First-principles data

* orthorhombic SrSO<sub>2</sub> (Aea2, orthorhombic): PBEsol (remark: doubtful: the cell and its end members may not have kept one structure) energy of mixing from SrS3 and SrO3 in the Aea2 structure -600.4 meV/atom